DFT results

crystal  space group  case  theory  result
C5H5NTe3  P-1  -  r²SCAN+D3(BJ)  atomic volume 14.8 Å^3/atom
MgAg2C2O6  P-3  -  rev-vdW-DF2  enthalpy of formation -1.39 eV per atom
PdAg2Sn4  C2/m  -  DFT-r2SCAN  enthalpy of formation -0.08 eV per atom
PbBeZn2S4  P3m1  fixed PbBeZn2Se4 cell  HLE17  m_h* (harmonic average over directions) 0.679 m_0
CaSbAsO6  P312  -  DFT-HSE06  m_e* 0.42 m_0
MoCl6  P-31m  at a pressure of 2 GPa  DFT (LDA)  m_e* 0.74 m_0
Hf3Zr2MnGaSb2  Amm2  spins ferromagnetic  DFT-HSE06  density of states within about 0.4 eV of the Fermi energy 0.375 states/eV per atom; spin polarisation in the vicinity of the Fermi level -5.86 %; maximum local spin moment 4.472 Bohr magnetons
Hg3HfSe2Br6  P2_1/c  -  PET-MAD-S 1.6 (machine-learned potential)  isotropic shear modulus μ (Hill approximation) 9.18 GPa; E_VRH 23.78 GPa; maximum zone-centre vibrational frequency of the computational cell 223.9 cm-1; polycrystalline Poisson's ratio ν (Hill average) 0.295; longitudinal acoustic velocity (polycrystalline average) 2.229 km s⁻¹; transverse sound velocity v_t of the polycrystalline aggregate 1.202 km s⁻¹
Cs2LiRhF6  P-3m1  +2% uniaxial deformation along [11-20]  WC  calculated lowest direct bandgap 2.257 eV
Y3GeN  Pm-3m  fixed La3GeN cell  DFT-HSE06  calculated electronic band gap 0.00 eV
Hf2Mn  I4/mmm  fixed Ta2Mn cell  rMS-RPBEl  density of states within about 0.2 eV of the Fermi energy 0.925 states/eV per atom; average Fermi velocity 3.467 10⁵ m/s
Ga6Se3S2  R-3m  -  DFT-r2SCAN  atomic volume 20.8 Å^3/atom